Calculated properties

## B2 RhHf, relaxed using the r2SCAN functional
LAK + Boltzmann transport with a constant relaxation time results
remark: the same calculation in r2SCAN missed its lab check on Hall coefficients for a constant mean free path; the lattice has imaginary phonons at 295 K in one or more functionals
ordinary RH (295 K, B → 0): -0.451 ×10⁻¹⁰ m³/C

## CoIn3 (P42/mnm), r2SCAN structure
PBEsol + Boltzmann transport with a constant relaxation time results
remark: the same calculation in r2SCAN missed its lab check on Hall coefficients for a constant mean free path; the mean Hall coefficient's sign depends on the scattering that is assumed
ordinary low-field Hall coefficient RH for B ∥ a at 295 K (negative for electrons): 0.805 ×10⁻¹⁰ m³/C
initial slope dρ_H/dB of the ordinary Hall resistivity at 295 K for B ∥ c (negative if electron-like): -14.8 ×10⁻¹⁰ m³/C
orientationally averaged weak-field ordinary Hall coefficient at 295 K: -4.39 ×10⁻¹⁰ m³/C

## Ru2YP2 (I4/mmm), relaxed using the r2SCAN functional
r2SCAN+SOC + Boltzmann transport with a constant mean free path results
remark: the same calculation in r2SCAN missed its lab check
ordinary low-field Hall coefficient RH for B ∥ a at 295 K (negative for electrons): 4.93 ×10⁻¹⁰ m³/C
initial slope dρ_H/dB of the ordinary Hall resistivity at 295 K for B ∥ c (negative if electron-like): 2.84 ×10⁻¹⁰ m³/C
orientationally averaged weak-field ordinary Hall coefficient at 295 K: 4.23 ×10⁻¹⁰ m³/C

## LaNi5P3 (Cmcm), r2SCAN structure, axes a < c < b
HSE06 + Boltzmann transport with a constant mean free path results
remark: the same calculation in r2SCAN missed its lab check
ordinary low-field Hall coefficient RH for B ∥ a at 295 K (negative for electrons): 1.71 ×10⁻¹⁰ m³/C
ordinary Hall coefficient for B ∥ b and ωcτ ≪ 1 at 295 K (RH < 0 for electrons): 1.49 ×10⁻¹⁰ m³/C
initial slope dρ_H/dB of the ordinary Hall resistivity at 295 K for B ∥ c (negative if electron-like): 2.16 ×10⁻¹⁰ m³/C
orientationally averaged weak-field ordinary Hall coefficient at 295 K: 1.78 ×10⁻¹⁰ m³/C